r2SCAN meta-GGA predicts that the (11-20) surface of Pb4SnS5 in R-3m (6.2 Å film) (remark: doubtful: it includes the strain energy of another functional's geometry) has a surface energy σ of 0.5 J m-2. r2SCAN meta-GGA gives the (100) face of Ni₂PdFe₂ in #127 (6.7 Å thick film) (remark: doubtful: it includes the strain energy of another functional's geometry) a surface energy σ of 2.1 J m-2. HSE12 predicts that the (100) face of Nb₂Ta₉ in #12 (7.7 Å thick film) (remark: doubtful: it includes the strain energy of another functional's geometry) has a surface energy σ of 3.0 J m-2. WC gives the (112̄0) face of AuBaO₂ in #194 (6.3 Å thick film) (remark: doubtful: it includes the strain energy of another functional's geometry) a surface energy σ of 0.4 J m-2. PET-OMat-S (machine-learned potential) predicts that the (110) face of Al₅Ni₄Ti in #123 (6.0 Å thick film) has a surface energy σ of 1.6 J m-2. HSE06 hybrid DFT gives the (001) surface of Ag2In in Pnma (13.2 Å film) (remark: doubtful: it includes the strain energy of another functional's geometry) a surface energy σ of 0.8 J m-2. MEAM (force field) predicts that the (100) face of Cu₄Ni₃ in #12 (8.2 Å thick film) has a surface energy σ of 1.5 J m-2. HSE06 hybrid DFT predicts that the (110) face of PtGdSi in #109 (7.2 Å thick film) (remark: doubtful: it includes the strain energy of another functional's geometry) has a surface energy σ of 1.4 J m-2. DFT (PBEsol) gives the (001) surface of MgZn2 in C2/c (4.8 Å film) a surface energy σ of 0.6 J m-2. DFT (PBEsol) gives the (101) face of Sn₂Ir₂Ba in #139 (8.3 Å thick film) a surface energy σ of 1.0 J m-2. HISS+SOC predicts that the (110) face of Sc₂YLaO₆ in #31 (9.3 Å thick film) (remark: doubtful: it includes the strain energy of another functional's geometry) has a surface energy σ of 2.0 J m-2. DFT (PBEsol) gives the (010) face of CdCu₂GeSTe₃ in #8 (8.4 Å thick film) a surface energy σ of 0.5 J m-2. DFT-LDA predicts that the (101̄0) face of Al₃Pd₂IrY₃ in #189 (6.0 Å thick film) (remark: doubtful: it includes the strain energy of another functional's geometry) has a surface energy σ of 1.6 J m-2. DFT (PBEsol) gives the (100) surface of La3Si2C2 in I4/mmm (3.8 Å film) a surface energy σ of 1.1 J m-2. DFT-LDA gives the (010) face of Mg₂C₃ (magnesium sesquicarbide) in #12 (14.0 Å thick film) (remark: doubtful: it includes the strain energy of another functional's geometry) a surface energy σ of 0.9 J m-2. DFT (PBEsol) predicts that the (101̄0) face of Bi₂AgPt in #164 (3.8 Å thick film) has a surface energy σ of 0.5 J m-2. HSE06 hybrid DFT predicts that the (10-10) surface of TaCrGe in P-62m (11.6 Å film) (remark: doubtful: it includes the strain energy of another functional's geometry) has a surface energy σ of 1.7 J m-2. MACE-MPA-0 (machine-learned potential) predicts that the (110) face of AlGa₄Ni₅ in #123 (8.2 Å thick film) has a surface energy σ of 1.1 J m-2. BEEF-vdW gives the (112̄0) face of PtCo in #160 (6.7 Å thick film) (remark: doubtful: it includes the strain energy of another functional's geometry) a surface energy σ of 1.9 J m-2. DFT (PBEsol) predicts that the (110) surface of TaCuZn2 in P4/mmm (3.9 Å film) has a surface energy σ of 1.8 J m-2. r²SCAN+rVV10 gives the (10-10) surface of Cu3Ge in P63/mmc (13.6 Å film) a surface energy σ of 1.4 J m-2. r2SCAN meta-GGA predicts that the (101̄0) face of CuZr₆As₂ in #189 (12.8 Å thick film) has a surface energy σ of 1.7 J m-2. HSE06 hybrid DFT predicts that the (101̄0) face of Sc₂YS₃ in #164 (6.4 Å thick film) (remark: doubtful: it includes the strain energy of another functional's geometry) has a surface energy σ of 1.1 J m-2. HSE06 hybrid DFT predicts that the (101) face of TiLaSb₂ in #129 (11.9 Å thick film) (remark: doubtful: it includes the strain energy of another functional's geometry) has a surface energy σ of 1.0 J m-2.